Calculated properties

GGA-PBE predicts that Ti$_{2}$ZrMoSi$_{4}$ (Pm, no. 6) (uniaxial strain ∥ [001]: -3%) has a maximum first-shell bond length around zirconium of 2.809 Å and an average lateral strain of 0.926 %.
GGA-PBEsol predicts that Hf$_{5}$ZrN$_{6}$ (C2/m, no. 12) (biaxial ε$_{∥}$ = -3%, (001) plane) has a maximum first-shell bond length around zirconium of 2.263 Å and a strain perpendicular to the (001) plane of 2.746 %.
GGA-PBE gives Hf$_{2}$ZrTiO$_{8}$ (Pmm2, no. 25) a maximum first-shell bond length around zirconium of 2.131 Å.
GGA-PBE gives Zr$_{3}$Ge$_{3}$N$_{8}$ (Imm2, no. 44) (uniaxial strain ∥ [001]: +2%) a maximum first-shell bond length around zirconium of 2.312 Å and an average lateral strain of -0.533 %.
LDA predicts that ZrTiSi$_{2}$ (Pmc2$_{1}$, no. 26) (uniaxial strain ∥ [100]: -1%) has a maximum first-shell bond length around zirconium of 2.853 Å and an average lateral strain of 0.304 %.
PBE+D3(BJ) predicts that ZrPtS4 (P2/m) (+3% uniaxial strain along [010]) has a maximum first-shell bond length around zirconium of 2.569 Å and an average lateral strain of -0.964 %.
GGA-PBEsol gives Hf2ZrAl (Pmm2) (+0.8% biaxial strain in the (010) plane) a maximum first-shell bond length around zirconium of 3.149 Å and a strain perpendicular to the (010) plane of -0.723 %.
GGA-PBEsol predicts that polar orthorhombic ZrO$_{2}$ (biaxial ε$_{∥}$ = -2%, (001) plane) has a maximum first-shell bond length around zirconium of 2.223 Å and a strain perpendicular to the (001) plane of 1.420 %.
PBE+D3(BJ) predicts that ZrI$_{4}$ (P2/c, no. 13) (uniaxial strain ∥ [100]: -2.4%) has a maximum first-shell bond length around zirconium of 3.030 Å and an average lateral strain of 0.748 %.
GGA-PBE predicts that HfZr$_{3}$O$_{8}$ (Pmm2, no. 25) has a maximum first-shell bond length around zirconium of 2.081 Å.
GGA-PBE gives SnPbZr$_{2}$O$_{6}$ (Pmm2, no. 25) a maximum first-shell bond length around zirconium of 2.391 Å.
r²SCAN gives Hf$_{3}$ZrTiN$_{5}$ (Imm2, no. 44) (biaxial ε$_{∥}$ = +1.5%, (001) plane) a maximum first-shell bond length around zirconium of 2.311 Å and a strain perpendicular to the (001) plane of -1.002 %.